{"formula": "kuramite Cu3SnS4", "xc": "r2SCAN meta-GGA", "average QTAIM atomic volume of Cu [Å^3]": 13.4, "average QTAIM atomic volume of Sn [Å^3]": 18.5, "average QTAIM atomic volume of S [Å^3]": 23.7}
{"formula": "YPd4Pt", "sg": "#12", "xc": "r2SCAN meta-GGA", "average QTAIM atomic volume of Y [Å^3]": 12.8, "average QTAIM atomic volume of Pd [Å^3]": 16.8, "average QTAIM atomic volume of Pt [Å^3]": 19.1}
{"formula": "Rb2PuO2Br4", "sg": "#12", "xc": "r²SCAN+U", "average QTAIM atomic volume of Rb [Å^3]": 29.7, "average QTAIM atomic volume of Pu [Å^3]": 16.5, "average QTAIM atomic volume of O [Å^3]": 19.9, "average QTAIM atomic volume of Br [Å^3]": 41.9}
{"formula": "ordered Sr0.25Ca0.75HfO3", "sg": "#6", "xc": "r2SCAN meta-GGA", "average QTAIM atomic volume of Sr [Å^3]": 15.6, "average QTAIM atomic volume of Ca [Å^3]": 11.9, "average QTAIM atomic volume of Hf [Å^3]": 9.8, "average QTAIM atomic volume of O [Å^3]": 14.0}
{"formula": "Sr5Zn2Bi", "sg": "I4/mcm", "xc": "r2SCAN meta-GGA", "average QTAIM atomic volume of Sr [Å^3]": 26.2, "average QTAIM atomic volume of Zn [Å^3]": 45.1, "average QTAIM atomic volume of Bi [Å^3]": 66.6}
{"formula": "Sc8C5", "sg": "#12", "xc": "r2SCAN meta-GGA", "average QTAIM atomic volume of Sc [Å^3]": 13.9, "average QTAIM atomic volume of C [Å^3]": 20.1}
{"formula": "Ag2AsS3", "sg": "#44", "xc": "r2SCAN meta-GGA", "average QTAIM atomic volume of Ag [Å^3]": 21.9, "average QTAIM atomic volume of As [Å^3]": 17.6, "average QTAIM atomic volume of S [Å^3]": 24.8}
{"formula": "BaHf4Se8", "sg": "R-3m", "xc": "r²SCAN+rVV10", "average QTAIM atomic volume of Ba [Å^3]": 29.7, "average QTAIM atomic volume of Hf [Å^3]": 13.5, "average QTAIM atomic volume of Se [Å^3]": 34.4}